DFT results

Calculations on a Si dangling bond (backed by two Si and one O) with added Br near the interface of HfO2 on Si(001) (0.5 Å into the Si from interface 1, the upper (001) face of Si against HfO2) with r2SCAN (remark: one site in one model; the site was built around H, so may be tight; a lower structure may be missing; the passivant also bonds to other atoms; not checked against measurements) yield a binding energy Eb referenced to an isolated Br atom, positive for a bound state, with the defect charge unchanged at 0 of 3.11 eV, an E_bind (isolated Br atom reference, EF = E_VBM(Si), > 0 if bound) of 3.11 eV, a binding energy relative to an isolated Br atom with the Fermi level at Si midgap (positive = bound) of 3.11 eV and a Br binding energy with respect to the isolated atom, Fermi energy at the conduction-band edge of Si (positive if binding is favourable) of 3.11 eV.

With HISS, we obtain for a Ga DB (N_3 back-bonds) with added Br, SiO₂ on polar GaN, near-interface (0.7 Å inside GaN from interface 1, SiO₂/GaN on the (0001) Ga face) (remark: one site in one model; the site was built around H, so may be tight; a lower structure may be missing; the passivant also bonds to other atoms; not checked against measurements) an energy cost of removing the bound Br as a free atom with the Fermi energy at the valence band edge Ev of GaN of 1.46 eV.